Q: What does HSE06@PBE give for Li2 Nb1 O6 Ta1 (11-20) in R-3, No. 148 (5.2 Å film) (remark: doubtful: the cells may differ in a second way, such as a distortion that only some of them made, so their differences needn't come from the stated change)?
A: The ionization potential (IP) is 7.9 eV.